{"formula": "Rb2LiAlF6", "sg": "P-3m1", "case": "-2% biaxial strain in the (11-20) plane", "xc": "PET-MAD-S 1.6 (machine-learned potential)", "lowest Γ-point phonon frequency excluding acoustic modes (imaginary reported as negative) [1/cm]": 63.24}
{"formula": "Sr2TeI2", "sg": "R-3m", "xc": "rVV10", "lowest Γ-point phonon frequency excluding acoustic modes (imaginary reported as negative) [1/cm]": 45.63}
{"formula": "Sr6AuN", "sg": "C2/m", "xc": "PET-MAD-S 1.6 (machine-learned potential)", "lowest Γ-point phonon frequency excluding acoustic modes (imaginary reported as negative) [1/cm]": 48.49}
{"formula": "AgCuZnSiSe4", "sg": "I-4", "case": "(100)-plane biaxial strain: +1%", "xc": "PBEsol", "lowest Γ-point phonon frequency excluding acoustic modes (imaginary reported as negative) [1/cm]": 45.37}
{"formula": "Sc5C3N", "sg": "P63mc", "case": "strained +1.5% in shear between [0001] and [1-100]", "xc": "MACE-MPA-0 (machine-learned potential)", "lowest Γ-point phonon frequency excluding acoustic modes (imaginary reported as negative) [1/cm]": 60.62}
{"formula": "Hf6ZnAg5", "sg": "Cmm2", "xc": "r2SCAN", "lowest Γ-point phonon frequency excluding acoustic modes (imaginary reported as negative) [1/cm]": 54.28}
{"formula": "Cs2KCuF6 double perovskite", "case": "(111)-plane biaxial strain: -0.8%", "xc": "MACE-MPA-0 (machine-learned potential)", "lowest Γ-point phonon frequency excluding acoustic modes (imaginary reported as negative) [1/cm]": 56.02}
{"formula": "BiGaO3", "sg": "Cm", "case": "at 6 GPa", "xc": "r2SCAN", "lowest Γ-point phonon frequency excluding acoustic modes (imaginary reported as negative) [1/cm]": 67.63, "mean clamped-ion dielectric constant": 5.305, "polarization-averaged long-wavelength refractive index": 2.303}
{"formula": "Sr3Zn3BiAs2H3", "sg": "R3", "case": "at 7.5 GPa", "xc": "PET-OMat-S (machine-learned potential)", "lowest Γ-point phonon frequency excluding acoustic modes (imaginary reported as negative) [1/cm]": 73.09}
{"formula": "RuIr2Ag", "sg": "P3m1", "xc": "r2SCAN", "lowest Γ-point phonon frequency excluding acoustic modes (imaginary reported as negative) [1/cm]": 57.81}
{"formula": "pyrite-type GeN2", "sg": "Pa-3", "case": "+1.5% biaxial strain in the (001) plane, other dimensions held", "xc": "PBEsol", "lowest Γ-point phonon frequency excluding acoustic modes (imaginary reported as negative) [1/cm]": 208.4, "mean clamped-ion dielectric constant": 7.823, "polarization-averaged long-wavelength refractive index": 2.797}
{"formula": "B2NP", "sg": "P-4m2", "case": "external pressure of 6 GPa", "xc": "LDA", "lowest Γ-point phonon frequency excluding acoustic modes (imaginary reported as negative) [1/cm]": 404.8}
{"formula": "lithium iodide", "sg": "P-3m1", "case": "+1% uniaxial deformation along [1-100], cell otherwise fixed", "xc": "rVV10", "lowest Γ-point phonon frequency excluding acoustic modes (imaginary reported as negative) [1/cm]": 45.09}
{"formula": "Ag2Pd3Zn", "sg": "P4/mmm", "xc": "r2SCAN", "lowest Γ-point phonon frequency excluding acoustic modes (imaginary reported as negative) [1/cm]": 73.82}
{"formula": "Ba3GeSn2O9", "sg": "P-3m1", "case": "lattice fixed to that of Ba3PbSn2O9", "xc": "r2SCAN", "lowest Γ-point phonon frequency excluding acoustic modes (imaginary reported as negative) [1/cm]": 83.74}
{"formula": "KCuCl2", "sg": "R-3m", "case": "(0001)-plane biaxial strain: +2%", "xc": "LDA", "lowest Γ-point phonon frequency excluding acoustic modes (imaginary reported as negative) [1/cm]": 94.11, "mean clamped-ion dielectric constant": 2.454, "polarization-averaged long-wavelength refractive index": 1.567, "Δn (ne − no)": 0.159}